Simulation summary

formula & space group & system & method & remark & surface energy [J/m2] \\
\hline
Cu(NO3)2 & Pbca & (001) surface & r2SCAN+U+rVV10 & - & 0.25 \\
MgHgAs4 & F222 & (010) surface & r2SCAN meta-GGA & may be polar & 0.68 \\
Mg6Hf9N16 & P-42m & (210) surface & r2SCAN meta-GGA & - & 1.83 \\
CaSnTe2 & Fd-3m & (210) surface & r2SCAN+rVV10 & - & 0.48 \\
Ni6V2O9 & R-3 & (2-1-16) surface & r2SCAN meta-GGA & - & 1.11 \\
Cs2HfTe3 & Cmcm & (201) surface & r2SCAN+rVV10 & - & 0.26 \\
RhOsSbTeS2 & P21 & (001) surface & r2SCAN+rVV10 & - & 1.18 \\
CsCu3S2 & P-3m1 & (0001) surface, alternative slab cut & r2SCAN+rVV10 & may be polar & 0.70 \\